Simulation summary

| formula | system | functional | remark | electron affinity (E_vac − bulk EC), higher-E_vac face [eV] | electron affinity χ of the lower-E_vac face, referenced to the bulk conduction band minimum [eV] |
|---|---|---|---|---|---|
| slab model of the antipolar orthorhombic Pbca Hf0.5Zr0.5O2 (010) surface (free-standing, 6 cation layers) | cations ordered in alternating Hf and Zr planes, 2 HF added to each face of the 51 Å² surface cell, Miller indices for a 10.0 × 5.2 × 5.1 Å cell | one-shot HSE06 on r2SCAN+rVV10 orbitals and geometries | not checked against measurements; sensitive to the arrangement of H; the k-mesh can miss a band edge | 2.88 | 2.81 |